Simulation summary

LaRuSi2 (space group P21/m), Ba_{La} center, sublattice concentration 1/8 / r²SCAN / substitutional energy: 1.73 eV
ZrCu2Sn (space group P63/mmc), Sc_{Zr} center, sublattice concentration 1/8 / SevenNet-l3i5 (machine-learned potential) / substitutional energy: -0.39 eV
Ba2CuGa3Ge4 (space group C222), In_{Ga} center (4-fold site), sublattice concentration 1/9 / PBEsol / substitutional energy: 0.35 eV
α-tin, Ti_{Sn} center, sublattice concentration 1/32 / BEEF-vdW / substitutional energy: 1.73 eV
Pb2Sn4SSe5 (space group P1), I substituting for Se (site 3 of 5), 1 in 10 / HSE06 / substitutional energy: 0.76 eV
RbFeSe2 (space group C2/c), Cl_{Se} center, sublattice concentration 1/16 / r²SCAN / substitutional energy: -0.56 eV
CdHg3Te4 (space group R3m), Li_{Hg} center (site 2 of 3), sublattice concentration 1/12 / HSE06 (remark: doubtful: it includes the strain energy of another functional's geometry) / substitutional energy: -0.57 eV
Cu2InAlSe4 (space group I-42m), Cd_{In} center, sublattice concentration 1/4 / r²SCAN-L (remark: doubtful: it includes the strain energy of another functional's geometry) / substitutional energy: 0.22 eV
CaCo2P2 (space group P3221), Cu_{Co} center (site 2 of 2), sublattice concentration 1/12 / PBEsol / substitutional energy: 1.73 eV
RbKPb2I6 (space group R3), Se_{I} center (site 1 of 2), sublattice concentration 1/18 / vdW-DF-C09 (remark: doubtful: it includes the strain energy of another functional's geometry) / substitutional energy: 2.14 eV
AgCd2GaS4 (space group Pmn21), Co_{Ga} center, sublattice concentration 1/4 / N12 (remark: doubtful: it includes the strain energy of another functional's geometry) / substitutional energy: 2.62 eV
TiCu6GeSe8 (space group I-4m2), P_{Se} center (next to 3 Cu and 1 Ti), sublattice concentration 1/16 / PBEsol / substitutional energy: 1.14 eV
Mg8LaSb6 (space group R-3), Pb substituting for Sb, 1 in 12 / optB86b-vdW (remark: doubtful: it includes the strain energy of another functional's geometry) / substitutional energy: 0.96 eV
HfZrCS (space group P-6m2), F_{S} center (next to 6 Hf), sublattice concentration 1/8 / PET-MAD-S 1.6 (machine-learned potential) / substitutional energy: -0.43 eV
LaCuSe2 (space group P21/c), Cl_{Se} center (3-fold site), sublattice concentration 1/16 / r²SCAN / substitutional energy: 0.39 eV
stibnite Sb2S3 (space group Pnma), In substituting for Sb (5-fold site), 1 in 16 / vdW-DF-cx (remark: doubtful: it includes the strain energy of another functional's geometry) / substitutional energy: -0.27 eV